Calculated properties

CsCl-type CaPd, neutral missing Pd atom, 32-atom simulation cell, Ca-rich chemical potentials | HSE06 (remark: doubtful: it includes the strain energy of another functional's geometry) | formation energy E_f -0.3 eV
LiCuAl₂Se₄ (I4̄2m) | PBEsol | lattice parameter a 5.499 angstrom | unit cell dimension c 11.53 angstrom | density 4.196 g cm⁻³ | mean NN distance 2.408 angstrom | mean Al–neighbor distance (4 nearest neighbors) 2.413 angstrom
Sc4GeTe3 (Cmmm), In substituting for Ge, 1 in 4 | r2SCAN | N(E) within ~0.4 eV of EF 0.472 states/eV per atom
Ag₃Hg₂In₃Te₄Se₄ (P2) | PBEsol | cell volume per atom 30 Å³ per atom
Ge₄SeTe₂S (Cm) | PBEsol | median optical excitation energy 1.463 eV | mixing energy relative to Ge₄SeTe₃ and Ge₄SeS₃ in the Pm structure 19.85 meV atom⁻¹
GeTiTe3 (R-3), sheet, 1 layer | rVV10+SOC | work function Φ 4.6 eV
Sn2Se3 (R-3m) | GAM | N(E) within ~0.4 eV of EF 0.434 states/eV per atom
(010) GaAlB₂P₄ surface (Cm), 8.7 Å thick film | HSE06 (remark: doubtful: it includes the strain energy of another functional's geometry) | γ_surf 1.0 J m⁻²
SnSbSe3 (R-3) | rev-vdW-DF2 | computed band gap Eg 0.0 eV
ThZrTiO6 (Cm) | r2SCAN | static dielectric constant κ 43
Cs₃Rb₂AuBi₂ (R3̄m) | LDA | CBM effective mass 0.14 mₑ
Sr₃Pt₄Zn₄ (C2/m), In atom occupying a Zn lattice site (4-fold site), substitution level 1/12 | BEEF-vdW | N(E) within ~0.4 eV of EF 0.370 states/eV per atom